Simulation summary

r²SCAN+rVV10 run on AuSbTe (C2/c) finished: 11 component of the elastic stiffness tensor in Voigt notation = 89.3 GPa, 12 component of the elastic stiffness tensor in Voigt notation = 33.4 GPa, 13 component of the elastic stiffness tensor in Voigt notation = 14.5 GPa, 22 component of the elastic stiffness tensor in Voigt notation = 46.7 GPa, 23 component of the elastic stiffness tensor in Voigt notation = 10.9 GPa, 33 component of the elastic stiffness tensor in Voigt notation = 110 GPa
DFT (r2SCAN) run on Au₂AgGe (P4/mmm) finished: 11 component of the elastic stiffness tensor in Voigt notation = 117 GPa, 12 component of the elastic stiffness tensor in Voigt notation = 109 GPa, 13 component of the elastic stiffness tensor in Voigt notation = 106 GPa, 33 component of the elastic stiffness tensor in Voigt notation = 164 GPa, 44 component of the elastic stiffness tensor in Voigt notation = 17.7 GPa, 66 component of the elastic stiffness tensor in Voigt notation = 41.9 GPa
DFT (r2SCAN) run on LiNdTi2O6 (Pmc21) finished: 44 component of the elastic stiffness tensor in Voigt notation = 48.2 GPa, 55 component of the elastic stiffness tensor in Voigt notation = 88.4 GPa, 66 component of the elastic stiffness tensor in Voigt notation = 88.9 GPa
DFT (r2SCAN) run on Zr₄GaP (P4/mcc) finished: 11 component of the elastic stiffness tensor in Voigt notation = 218 GPa, 12 component of the elastic stiffness tensor in Voigt notation = 68.0 GPa, 13 component of the elastic stiffness tensor in Voigt notation = 89.2 GPa, 33 component of the elastic stiffness tensor in Voigt notation = 209 GPa, 44 component of the elastic stiffness tensor in Voigt notation = 107 GPa, 66 component of the elastic stiffness tensor in Voigt notation = 79.6 GPa
DFT (r2SCAN) run on La₂Co₂Si₂C (C2/m) finished: 44 component of the elastic stiffness tensor in Voigt notation = 74.0 GPa, 55 component of the elastic stiffness tensor in Voigt notation = 38.9 GPa, 66 component of the elastic stiffness tensor in Voigt notation = 50.5 GPa, 15 component of the elastic stiffness tensor in Voigt notation = -5.8 GPa, 25 component of the elastic stiffness tensor in Voigt notation = 6.8 GPa, 35 component of the elastic stiffness tensor in Voigt notation = -26.1 GPa
DFT (r2SCAN) run on CuMnSbS₄ (Imma) finished: 44 component of the elastic stiffness tensor in Voigt notation = 42.2 GPa, 55 component of the elastic stiffness tensor in Voigt notation = 41.9 GPa, 66 component of the elastic stiffness tensor in Voigt notation = 17.2 GPa
DFT (r2SCAN) run on CaLa5Mg6 (Cmmm) finished: 44 component of the elastic stiffness tensor in Voigt notation = 32.8 GPa, 55 component of the elastic stiffness tensor in Voigt notation = 33.3 GPa, 66 component of the elastic stiffness tensor in Voigt notation = 8.8 GPa
DFT (r2SCAN) run on VNi2P3 (Pmc21) finished: 11 component of the elastic stiffness tensor in Voigt notation = 311 GPa, 12 component of the elastic stiffness tensor in Voigt notation = 106 GPa, 13 component of the elastic stiffness tensor in Voigt notation = 120 GPa, 22 component of the elastic stiffness tensor in Voigt notation = 274 GPa, 23 component of the elastic stiffness tensor in Voigt notation = 133 GPa, 33 component of the elastic stiffness tensor in Voigt notation = 270 GPa
DFT (r2SCAN) run on Ca₂Rh₂Ge (Fdd2) finished: 44 component of the elastic stiffness tensor in Voigt notation = 27.2 GPa, 55 component of the elastic stiffness tensor in Voigt notation = 27.6 GPa, 66 component of the elastic stiffness tensor in Voigt notation = 32.8 GPa
DFT (r2SCAN) run on TiNiSi-type ScRuSi finished: 11 component of the elastic stiffness tensor in Voigt notation = 243 GPa, 12 component of the elastic stiffness tensor in Voigt notation = 103 GPa, 13 component of the elastic stiffness tensor in Voigt notation = 109 GPa, 22 component of the elastic stiffness tensor in Voigt notation = 243 GPa, 23 component of the elastic stiffness tensor in Voigt notation = 162 GPa, 33 component of the elastic stiffness tensor in Voigt notation = 232 GPa
DFT (r2SCAN) run on ZrFe₂CP (Cmcm) finished: 11 component of the elastic stiffness tensor in Voigt notation = 296 GPa, 12 component of the elastic stiffness tensor in Voigt notation = 150 GPa, 13 component of the elastic stiffness tensor in Voigt notation = 125 GPa, 22 component of the elastic stiffness tensor in Voigt notation = 220 GPa, 23 component of the elastic stiffness tensor in Voigt notation = 84.0 GPa, 33 component of the elastic stiffness tensor in Voigt notation = 316 GPa
DFT (r2SCAN) run on SnB4O7 (Pmn21) finished: 44 component of the elastic stiffness tensor in Voigt notation = 103 GPa, 55 component of the elastic stiffness tensor in Voigt notation = 131 GPa, 66 component of the elastic stiffness tensor in Voigt notation = 127 GPa
DFT (r2SCAN) run on LaIn(AsO₄)₂ (I-4) finished: 11 component of the elastic stiffness tensor in Voigt notation = 230 GPa, 12 component of the elastic stiffness tensor in Voigt notation = 139 GPa, 13 component of the elastic stiffness tensor in Voigt notation = 105 GPa, 33 component of the elastic stiffness tensor in Voigt notation = 172 GPa, 44 component of the elastic stiffness tensor in Voigt notation = 25.4 GPa, 66 component of the elastic stiffness tensor in Voigt notation = 70.2 GPa
DFT (r2SCAN) run on Ag₂NiCr₂S₆ (C2/m) finished: 46 component of the elastic stiffness tensor in Voigt notation = 1.2 GPa
DFT (r2SCAN) run on Ti₂MnPd₉ (P4/mmm) finished: 11 component of the elastic stiffness tensor in Voigt notation = 239 GPa, 12 component of the elastic stiffness tensor in Voigt notation = 155 GPa, 13 component of the elastic stiffness tensor in Voigt notation = 151 GPa, 33 component of the elastic stiffness tensor in Voigt notation = 237 GPa, 44 component of the elastic stiffness tensor in Voigt notation = 105 GPa, 66 component of the elastic stiffness tensor in Voigt notation = 110 GPa
r²SCAN+rVV10 run on C₁₄H₁₄O₂S₂ (P-1) finished: 24 component of the elastic stiffness tensor in Voigt notation = -3.1 GPa, 25 component of the elastic stiffness tensor in Voigt notation = 3.6 GPa, 26 component of the elastic stiffness tensor in Voigt notation = -3.2 GPa, 34 component of the elastic stiffness tensor in Voigt notation = 4.7 GPa, 35 component of the elastic stiffness tensor in Voigt notation = 3.0 GPa, 36 component of the elastic stiffness tensor in Voigt notation = 3.7 GPa